First-principles data

Q: What does r2SCAN give for ZrTi₂Ni₉ (space group No. 166)?
A: The interband ε2 (0.5 eV) is 14, the interband ε2 (0.75 eV) is 28, the interband ε2 (1 eV) is 39, the interband ε2 (1.25 eV) is 51, the interband ε2 (1.5 eV) is 46 and the interband ε2 (2 eV) is 43.

Task: estimate the r2SCAN result for Ta13Nb3 (space group Amm2).
Answer: interband ε2 (3 eV) 16 and interband ε2 (5 eV) 17

Task: estimate the r2SCAN result for LaCoGa (space group No. 14).
Answer: interband ε2 (3 eV) 16 and interband ε2 (5 eV) 8.1

Task: estimate the r2SCAN result for Pd₈PtAl₂ (space group No. 12).
Answer: interband ε2 (0.5 eV) 106, interband ε2 (0.75 eV) 72, interband ε2 (1 eV) 49, interband ε2 (1.25 eV) 33, interband ε2 (1.5 eV) 26 and interband ε2 (2 eV) 18

Q: What does r2SCAN give for V₆CoSi (space group No. 200)?
A: The interband ε2 (3 eV) is 18 and the interband ε2 (5 eV) is 11.

Task: estimate the r2SCAN result for Ta₃C₂As (space group No. 194).
Answer: interband ε2 (3 eV) 13 and interband ε2 (5 eV) 8.6

Q: What does r2SCAN give for ZrNiAl2 (space group Pnma)?
A: The interband ε2 (0.5 eV) is 49, the interband ε2 (0.75 eV) is 47, the interband ε2 (1 eV) is 47, the interband ε2 (1.25 eV) is 37, the interband ε2 (1.5 eV) is 26 and the interband ε2 (2 eV) is 20.

Task: estimate the r2SCAN result for NiPdZn₂ (space group No. 123).
Answer: interband ε2 (3 eV) 9.0 and interband ε2 (5 eV) 6.7

Q: What does r2SCAN give for CaIn2Ga2 (space group I4/mmm)?
A: The interband ε2 (0.5 eV) is 45, the interband ε2 (0.75 eV) is 21, the interband ε2 (1 eV) is 20, the interband ε2 (1.25 eV) is 27, the interband ε2 (1.5 eV) is 35 and the interband ε2 (2 eV) is 35.

Task: estimate the r2SCAN result for Cu₃MnSe₄ (space group No. 215).
Answer: interband ε2 (3 eV) 3.5 and interband ε2 (5 eV) 3.6

Q: What does r2SCAN give for Sc₆HfIn (space group No. 123)?
A: The interband ε2 (0.5 eV) is 62, the interband ε2 (0.75 eV) is 57, the interband ε2 (1 eV) is 52, the interband ε2 (1.25 eV) is 31, the interband ε2 (1.5 eV) is 24 and the interband ε2 (2 eV) is 16.

Task: estimate the r2SCAN result for ScNi6Ge6 (space group Immm).
Answer: interband ε2 (3 eV) 13 and interband ε2 (5 eV) 13

Task: estimate the r2SCAN result for ScAg2 (space group Cmcm).
Answer: interband ε2 (3 eV) 7.5 and interband ε2 (5 eV) 6.2

Task: estimate the r2SCAN result for Sr₂Pd₃Ag (space group No. 194).
Answer: interband ε2 (0.5 eV) 32, interband ε2 (0.75 eV) 41, interband ε2 (1 eV) 27, interband ε2 (1.25 eV) 23, interband ε2 (1.5 eV) 20 and interband ε2 (2 eV) 17

Q: What does r2SCAN give for MgIn2As2 (space group P63/mmc)?
A: The interband ε2 (3 eV) is 25 and the interband ε2 (5 eV) is 12.

Q: What does r2SCAN give for YPt₃Cu₂ (space group No. 191)?
A: The interband ε2 (0.5 eV) is 34, the interband ε2 (0.75 eV) is 42, the interband ε2 (1 eV) is 47, the interband ε2 (1.25 eV) is 36, the interband ε2 (1.5 eV) is 29 and the interband ε2 (2 eV) is 25.